Calculated properties

rhombohedral Al5Mo [R-3c], Mo–vacancy pair on the Al sublattice; GGA-PBEsol (remark: the same calculation in r2SCAN missed its lab check on diffusion in compounds); activation energy for migration within the ab plane: 1.61 eV; sum of defect formation energy and basal-plane migration barrier, stoichiometric crystal at 300 °C: 4.69 eV; in-plane (basal) migration barrier Em (reference: lowest metastable intermediate on the path): 1.23 eV; Em along c: 2.15 eV; activation energy for diffusion along c (formation + migration), stoichiometric crystal at 300 °C: 5.23 eV; c-direction migration barrier Em (reference: lowest metastable intermediate on the path): 1.81 eV
cubic OsAl [Pm-3m], Al–vacancy pair on the Os sublattice; GGA-PBEsol (remark: the same calculation in r2SCAN missed its lab check on diffusion in compounds); migration energy: 2.84 eV; Ea of diffusion including the defect formation energy, stoichiometric compound at 300 °C: 5.31 eV; activation energy for migration, measured from the lowest-lying metastable configuration on the path: 2.72 eV
Rh, Co–vacancy pair moving on the Rh sublattice, path: the lowest for long-range travel; r²SCAN; migration energy: 1.58 eV
Cu [Fm-3m], Co migration by the vacancy mechanism, path: the lowest for long-range travel, on Cu's site, paired with a vacancy of Cu; RPBE; migration energy: 0.84 eV
NiSi [Pnma], In migration by the interstitial mechanism, axes b < a < c; RPBE on r²SCAN geometries (remark: not checked against measurements); Em along [010]: 1.63 eV; migration barrier in all three dimensions: 2.12 eV; E_sol of In at the highest saddle point (μ_In = E_bulk): 5.36 eV
the Si vacancy on Si-terminated CrB-type ZrSi(010), ideal cut, lowest-energy termination; GGA-PBEsol (remark: the same calculation in r2SCAN missed its lab check on pure metals' adatoms); Em (∥ [001]): 2.03 eV; diffusion activation energy parallel to [001], including the defect formation energy, for the stoichiometric crystal at 300 °C: 3.68 eV; migration energy Em for motion across [001]: 2.26 eV; effective diffusion barrier across [001], formation energy plus migration barrier, stoichiometric crystal at 300 °C: 3.91 eV
diamond cubic Si [Fd-3m], Hf migration by the interstitial mechanism, path: the lowest for long-range travel, charge 0; r²SCAN (remark: a change of spin could lower the barrier); migration energy: 2.26 eV
zinc-blende AlAs [F-43m], P migration by the interstitial mechanism, path: the lowest for long-range travel, charge +1; HSE (remark: a doubtful electronic state; not checked against measurements); migration energy: 0.73 eV
hexagonal TaN [P-6m2], vacancy-mediated Ag diffusion, on the Ta sublattice, in a pair with one Ta vacancy; HSE06 on r²SCAN geometries (remark: not checked against measurements; a hybrid on so coarse a k-mesh is unreliable in a metal; activation energies built on it missed their lab check); activation energy for migration within the (001) plane: 3.49 eV
3C-SiC [F-43m], Al interstitial migration, path: the lowest for long-range travel, charge +3; HSE (remark: not checked against measurements); migration energy: 3.09 eV; ΔVm (> 0 if the migration barrier rises under compression): 1.5 Å^3; dE_m/dε for in-plane biaxial strain, (001) plane (ε > 0 in tension): -30 meV/%; lower limit over orientations of the slope of hopping barrier versus tensile strain, uniaxial loading along [110]: -60 meV/%; (∂Em/∂ε)_max over orientations, uniaxial stress along [110], tension positive: 29 meV/%
cubic In2O3, Cu interstitial migration, path: the lowest for long-range travel, charge +1; HSE (remark: not checked against measurements); migration energy: 0.27 eV; ΔVm (> 0 if the migration barrier rises under compression): -0.7 Å^3; rate of change of the diffusion barrier with equibiaxial tensile strain in the (001) plane, lowest value over orientations: -2 meV/%; dE_m/dε for in-plane biaxial strain, (001) plane (ε > 0 in tension, max. over orientations): 24 meV/%; lower limit over orientations of the slope of hopping barrier versus tensile strain, uniaxial loading along [110]: -20 meV/%; (∂Em/∂ε)_max over orientations, uniaxial stress along [110], tension positive: 36 meV/%
trigonal Ta2N [P-31m], vacancy-mediated Au diffusion, on the Ta sublattice, in a pair with one Ta vacancy; PBEsol on r²SCAN geometries (remark: not checked against measurements; activation energies built on it missed their lab check); activation energy for migration within the (001) plane: 4.13 eV; upper-bound activation energy for migration in three dimensions: 4.18 eV; highest transition-state energy among the impurity hops, referenced to the ground-state impurity–vacancy complex: 2.06 eV